Simulation summary

crystal; symmetry; theory; result
Cs3SiTe3; C2/m; r²SCAN+rVV10; occupied Te 5p band center relative to the valence band maximum -1.16 eV
KGaAsH; P3m1; DFT-r2SCAN; "occupied As 4s band center relative to the valence band maximum -9.94 eV; As 4p electron count per atom (filled states) 3.9; occupied As 4p band center relative to the valence band maximum -1.73 eV; H 1s electron count per atom (filled states) 1.2; occupied H 1s band center relative to the valence band maximum -4.00 eV"
indium(III) antimonide; P42/mnm; r²SCAN+rVV10; occupied Sb 5p band center relative to the valence band maximum -2.43 eV
Li2MnSnS4; Pna21; DFT-r2SCAN; occupied S 3p band center relative to the valence band maximum -2.18 eV
BaYCuTeS2; Cmcm; r²SCAN+rVV10; "occupied Te 5s band center relative to the valence band maximum -11.17 eV; Te 5p electron count per atom (filled states) 4.9; occupied Te 5p band center relative to the valence band maximum -2.75 eV; S 3p electron count per atom (filled states) 5.0; occupied S 3p band center relative to the valence band maximum -3.19 eV"
FrLa2CuS4; Cmcm; r²SCAN+rVV10; occupied S 3p band center relative to the valence band maximum -2.59 eV
Cs2MnP2Se6; P21/c; r²SCAN+rVV10; occupied Se 4p band center relative to the valence band maximum -2.39 eV
ThH2I2; R-3m; r²SCAN+rVV10; occupied I 5p band center relative to the valence band maximum -1.56 eV
TlMnAsI6; P312; r²SCAN+U+rVV10; "occupied As 4s band center relative to the valence band maximum -10.33 eV; As 4p electron count per atom (filled states) 2.7; I 5p electron count per atom (filled states) 5.3; occupied I 5p band center relative to the valence band maximum -1.83 eV"
TlAuZrTe3; P21/m; r²SCAN+rVV10; "occupied Zr 4d band center relative to the valence band maximum -2.94 eV; Te 5s electron count per atom (filled states) 1.8; occupied Te 5s band center relative to the valence band maximum -11.54 eV; Te 5p electron count per atom (filled states) 4.4; occupied Te 5p band center relative to the valence band maximum -2.93 eV"
Ba2SnAsP; P21/m; r²SCAN+rVV10; "occupied As 4s band center relative to the valence band maximum -9.88 eV; As 4p electron count per atom (filled states) 4.5; occupied As 4p band center relative to the valence band maximum -1.69 eV; P 3p electron count per atom (filled states) 4.2; occupied P 3p band center relative to the valence band maximum -2.33 eV"
Cs2SrYbSb2; P-4m2; r²SCAN+rVV10; "occupied Sb 5s band center relative to the valence band maximum -8.97 eV; Sb 5p electron count per atom (filled states) 4.5; occupied Sb 5p band center relative to the valence band maximum -2.10 eV"